Computed values

When tetrafluoroammonium tetrafluoroborate [No. 57] is calculated with r2SCAN+rVV10, the volume per atom is 11.6 Å³/atom.
We ran DFT (r2SCAN) on lutetium monosilicide [No. 63] and found that its volume per atom is 19.9 Å³/atom.
We ran DFT (r2SCAN) on C₃O₂Y₈ [No. 12] and found that its volume per atom is 19.8 Å³/atom.
When Mg₁₈S₁₈Se₁₇TeZn₁₈ [No. 156] is calculated with r2SCANh, the volume per atom is 22.9 Å³/atom.
When Be₂GaTi₂ [No. 65] is calculated with DFT (r2SCAN), the volume per atom is 12.8 Å³/atom.
We ran DFT (r2SCAN) on In₂NTi₂ [No. 166] and found that its volume per atom is 16.3 Å³/atom.
We ran r2SCAN+U on CaO₁₁Si₄V [No. 33] and found that its volume per atom is 15.3 Å³/atom.
We ran r2SCAN+rVV10 on ScZr4Te8 [R-3m] and found that its volume per atom is 29.2 Å³/atom.